crystal; space group; system; method; remark; E_form [eV]
tetragonal NiFe2Mn; #139; neutral Ni vacancy, relative to the pure elements, supercell of 36 atoms; DFT-PBEsol; doubtful; 3.56